First-principles data

N2H6AsF5 in Ama2, No. 40 was studied in r²SCAN+rVV10, where its N–H nearest-neighbor distance equals 1.05 angstrom, its H–F nearest-neighbor distance equals 1.54 angstrom and its As–F nearest-neighbor distance equals 1.75 angstrom.